Computed values

* NaRb$_2$TlF$_6$ (R$\bar{3}$, #148): HSE06+BSE binding energy of the lowest direct exciton 2.061 eV, energy of the lowest bright exciton 4.045 eV, refractive index at 589 nm with excitons 1.603
* double perovskite NaLa$_2$TaO$_6$: HSE06+BSE (remark: doubtful) binding energy of the lowest direct exciton 1.151 eV, energy of the lowest bright exciton 4.894 eV, refractive index at 589 nm with excitons 2.067
* M'-YTaO$_4$, shear strain of +3% between the [010] and [100] directions: HSE06+BSE binding energy of the lowest direct exciton 1.089 eV, energy of the lowest bright exciton 5.501 eV, refractive index at 589 nm with excitons 2.183
* LuNbO4 (Cmcm): HSE06+BSE (remark: doubtful) binding energy of the lowest direct exciton 1.088 eV, energy of the lowest bright exciton 4.867 eV, refractive index at 589 nm with excitons 2.003